Crystal, Space group, Theory, "Theoretical E_g (G0W0, as used in the ionization rates) [eV]", Onset energy of fast impact ionization for holes (G0W0) [eV], G0W0 electron lifetime at 15 eV above the CBM [fs]
cubic O6PbRa2Ti, "Fm-3m, No. 225", G₀W₀@r2SCAN, 2.80, 7.0, 1.57